DFT results

Crystal, Space group, Theory, Lowest optical vibration at Γ [cm⁻¹], "Highest vibration at Γ, without the longitudinal shift [cm⁻¹]"
K2NiO2, "I4/mmm, tetragonal", r2SCAN+U, 87, 832